Calculated properties

According to DFT-HSE06, a substitutional W impurity at the Hf site (site 1 of 4) in TiHf4NbC6 (P3m1) (1/16 substitution) (remark: doubtful) has a substitution energy of 1.87 eV. According to DFT-PBEsol, a substitutional Cu impurity at the Zn site (site 3 of 3) in Ba2PdZn4Ge3 (C222) (1/12 substitution) has a substitution energy of 0.30 eV. At the DFT-HSE06 level, Na substituting for Zn in ZnSnSb2 (I-42d) (1 in 8) (remark: doubtful: it includes the strain energy of another functional's geometry) shows a substitution energy of 1.17 eV. According to PET-OMat-S (machine-learned potential), a substitutional Sb impurity at the Sn site (next to 2 Ge, 1 Si and 1 Sn) in Sn3Ge4Si5 (Cm) (1/6 substitution) has a substitution energy of 0.31 eV. According to MS-B86bl, a substitutional Ag impurity at the Mg site in MgAlB4 (P6/mmm) (1/4 substitution) has a substitution energy of 1.75 eV. According to DFT-HSE06, a substitutional As impurity at the Bi site in Li2Ba2SbBi (P-6m2) (1/4 substitution) has a substitution energy of -0.27 eV. According to DFT-PBEsol, a substitutional Sr impurity at the Ba site in Ba2Pd3Ga4Sn (C222) (1/6 substitution) has a substitution energy of -0.13 eV. At the TM level, a substitutional Pt impurity at the In site (6-fold site) in In3Se4 (R-3m) (1/12 substitution) (remark: doubtful: it includes the strain energy of another functional's geometry) shows a substitution energy of 0.75 eV.